- single adatom of Os on a one-layer-thick MoS2 sheet: r2SCAN+rVV10 nearest-neighbor S distance at the lowest-energy site 2.21 Å, vertical adatom height in the most favourable adsorption site, referenced to the clean surface's outermost atom 1.12 Å, Bader partial charge at the energetically preferred site 0.40 e, magnitude of the Hirshfeld atomic spin population N↑ − N↓ of the adatom at the minimum-energy site 1.11 Bohr magnetons